DFT results

Bi2O8SSb4 [P-1, triclinic] was studied in DFT-r2SCAN, where its lowest optical phonon at the zone centre (negative if imaginary) equals 47.38 cm⁻¹.
intermetallic Zn3HgSn8 [Pm-3m, cubic] was studied in vdW-DF3-opt1, where its formation energy equals 0.09 eV/atom.
Ga2Se3 (gallium selenide) [Pnma, orthorhombic] was studied in r²SCAN+rVV10, where its calculated smallest direct gap equals 1.563 eV. When Ga2Se3 (α, sphalerite, F-43m) is measured, the smallest direct gap is 2.1 eV.
B2 RuSi was studied in HISS, where its volume equals 12.0 Å³/atom.